Computed values

1. Sr2Ag4TeS3 (space group Amm2, #38): GGA-PBEsol (remark: doubtful: it relaxed to a cell whose proportions differ from the given one's by over 8%) hole mass (harmonic mean over directions) 0.680 m_e, highest zone-centre vibration of the computed cell 234.9 cm⁻¹, energy of mixing from SrAg2Te2 and SrAg2S2 in the I4/mmm structure 23.48 meV/atom
2. ZrMoN2 (space group R-3, #148), neutral missing Mo atom (VMo) (site 2 of 2), 48-atom simulation cell, with respect to the elemental phases: r2SCAN+D3(BJ) (remark: doubtful: a reported test of magnetic order or of stability may not show what is said of it) defect formation energy 1.32 eV
3. Ti5Zn2Ga5 (space group C2/m, #12), neutral missing Ti atom (VTi) (next to 6 Ga, 2 Ti and 4 Zn), 36-atom host supercell: optPBE-vdW density of states within about 0.4 eV of the Fermi level 0.670 states/eV per atom
4. half-Heusler ZrRuSb(110) slab, film thickness 19.9 Å: HSE calculated band gap 0.00 eV
5. Na3CrCl6 (space group P-31c), S substituting for Cl, 1 in 24: r2SCAN+rVV10 (remark: doubtful: it includes the strain energy of another functional's geometry) substitution energy 2.69 eV
6. Mn6AlGa2B6 (space group C2/m, #12): SevenNet-l3i5 (machine-learned potential) transverse speed of sound in a polycrystal 3.629 km/s, elastic Debye temperature 577.6 K
7. Ta5Pd (space group P4/mmm, #123): DFT-LDA density of states within about 0.2 eV of the Fermi level 0.989 states/eV per atom
8. D024 TiPt3 (space group P63/mmc, #194), Bi on the Ti site (BiTi) (site 2 of 2), substitution level 1/12: r²SCAN substitution energy 3.98 eV
9. Zr5Se3S (space group Cm): MACE-MPA-0 (machine-learned potential) energy of formation -1.19 eV/atom
10. LaYIrGa (space group Amm2), (010) surface, 6.2 Å film: HSE work function 3.10 eV
11. Y5N (space group R-3m), (11-20) surface, 3.5 Å film: GGA-PBEsol surface energy 1.21 J/m2
12. K3NaP2O6F2 (space group P-3m1, #164), neutral missing F atom (VF), 42-atom simulation cell, with respect to the elemental phases: DFT-LDA (remark: doubtful: it includes the strain energy of another functional's geometry) defect formation energy 5.67 eV
13. Ir3NiSi2 (space group P-4m2, #115), neutral Ir antisite on the Si site (IrSi), 24-atom host supercell: GGA-PBEsol density of states within about 0.4 eV of the Fermi level 0.660 states/eV per atom
14. Sc6RuGa2(10-10) slab (space group P-62m, #189), film thickness 19.8 Å: GGA-PBEsol density of states within about 0.2 eV of the Fermi level 1.301 states/eV per atom
15. Ge3Si (space group P21/m): HSE volume 22.1 Å³/atom
16. CuInW2O8 (space group P2), neutral W interstitial, 24-atom cell, from the pure elements: r2SCAN+rVV10 defect formation energy 3.86 eV